First-principles data

compound & space group & case & functional & result \\
\hline
matlockite-type ClLaO & - & (100) slab, t_film = 4.1 Å & PBEsol & ionization potential 6.97 eV \\
rhombohedral CHf2N & R-3m, No. 166 & (11-20) slab, t_film = 9.7 Å & PBEsol & work function 3.41 eV \\